Calculations on MgPdP [Pnma] with r²SCAN yield a mass per unit volume of 5.72 g/cc, a signed distance to the hull of all other phases (positive above) of 61 meV per atom, a cohesive energy (E_coh) of 3.71 eV per atom and a density of states at the Fermi level of 0.40 per eV per atom.
Calculations on Mn4FeCo7Si4 [Amm2] with r²SCAN yield a volume of 10.8 Å³ per atom.
Calculations on NbSn13 [P4/m] with PBEsol yield a mass per unit volume of 7.20 g/cc and a density of states at the Fermi level of 0.54 per eV per atom.
Calculations on arsenopyrite-type AsOsS with r²SCAN yield an enthalpy of formation of -0.44 eV per atom.